Calculated properties

Formula	Space group	System	Method	Calculated lowest direct band-gap energy E_dir [eV]	observed
alumina (001)	P21/c	film 7.5 angstroms in thickness	HSE12s	4.904	bulk Al2O3 (hR10, R-3c): band gap = 8.7 eV (ceramic, >99% purity)
CdZn2S3	R3m	(11-20) surface, 7.8 Å film	BLYP	2.442	-